DFT results

We ran DFT-PBEsol on Cd2MgZn3Se6 (P1) (remark: doubtful) and found that its mean high-frequency relative permittivity is 7.048 and its long-wavelength refractive index n∞ averaged over polarisation directions is 2.655. We ran DFT-PBEsol on CaTlInBr4 (Cm) and found that its mean high-frequency relative permittivity is 4.383 and its long-wavelength refractive index n∞ averaged over polarisation directions is 2.093. We ran DFT (r2SCAN) on ordered Ba0.25Sr0.75O2 (Immm) and found that its mean high-frequency relative permittivity is 3.175 and its long-wavelength refractive index n∞ averaged over polarisation directions is 1.782. We ran EV93 on Cd2InPN4 (Pmn21) (remark: doubtful) and found that its mean high-frequency relative permittivity is 6.148 and its long-wavelength refractive index n∞ averaged over polarisation directions is 2.479. We ran DFT-PBEsol on Ti2Pt2GeSi (R3m) (remark: doubtful) and found that its mean high-frequency relative permittivity is 18.56 and its long-wavelength refractive index n∞ averaged over polarisation directions is 4.308. When Mg3ZnSn2O8 (R-3m) is calculated with DFT-PBEsol (remark: doubtful), the mean high-frequency relative permittivity is 4.301 and the long-wavelength refractive index n∞ averaged over polarisation directions is 2.074. When Rb2HOCl (P21/m) is calculated with DFT-PBEsol, the mean high-frequency relative permittivity is 2.490 and the long-wavelength refractive index n∞ averaged over polarisation directions is 1.578. When Ca2Ge2Te3Se (Pm) is calculated with DFT-PBEsol, the mean high-frequency relative permittivity is 13.00 and the long-wavelength refractive index n∞ averaged over polarisation directions is 3.605. We ran DFT (r2SCAN) on Rb2TeF4Br2 (I4/mmm) and found that its mean high-frequency relative permittivity is 2.838, its long-wavelength refractive index n∞ averaged over polarisation directions is 1.685 and its birefringence n∥ − n⊥ relative to the optic axis is 0.487. When ordered CaSe0.25Te0.75 (Cmmm) (-3% uniaxial strain along [010]) is calculated with DFT-PBEsol (remark: doubtful), the mean high-frequency relative permittivity is 6.767 and the long-wavelength refractive index n∞ averaged over polarisation directions is 2.601. When RbSrAs (P4/nmm) is calculated with DFT-PBEsol (remark: doubtful), the mean high-frequency relative permittivity is 6.171 and the long-wavelength refractive index n∞ averaged over polarisation directions is 2.484. When Mg5O2Te3 (I-4m2) is calculated with DFT (LDA) (remark: doubtful), the mean high-frequency relative permittivity is 5.862, the long-wavelength refractive index n∞ averaged over polarisation directions is 2.421 and the birefringence n∥ − n⊥ relative to the optic axis is -0.012.